Within r²SCAN, a Pd-on-Rh substitution (PdRh) in RhPtGe (space group F-43m) (1 out of 8) is found to have a density of states within about 0.4 eV of the Fermi energy of 0.308 states/eV per atom.
A neutral C vacancy (site 5 of 7) in Hf3Nb3TiC7 (space group Cm) (42-atom cell) was studied in r2SCAN+SOC, where its density of states within about 0.4 eV of the Fermi energy equals 0.253 states/eV per atom.
V5RhSi2 (space group P-4m2) was studied in HSE, where its density of states within about 0.4 eV of the Fermi energy equals 0.484 states/eV per atom.
Within DFT-LDA, a Ga-on-Si substitution (GaSi) (site 2 of 4) in Pd3NiSi4 (space group Pm) (1 out of 16) is found to have a density of states within about 0.4 eV of the Fermi energy of 0.283 states/eV per atom.
Within TM, a neutral Se antisite on the Ag site (SeAg) in a sheet of AgSeO3 (simulation box of 20 atoms) is found to have a density of states within about 0.4 eV of the Fermi energy of 0.205 states/eV per atom.
A B-on-N substitution (BN) (site 7 of 7) in HfZr2Ti4N7 (space group R3m) (14.3% B-doped) was studied in MS-B86bl, where its density of states within about 0.4 eV of the Fermi energy equals 0.364 states/eV per atom.
Within HSE, Pt6ZnSb (space group P4/mmm) is found to have a density of states within about 0.4 eV of the Fermi energy of 0.392 states/eV per atom.
Within r²SCAN, HfZrO3 (space group C2/m) is found to have a density of states within about 0.4 eV of the Fermi energy of 0.264 states/eV per atom.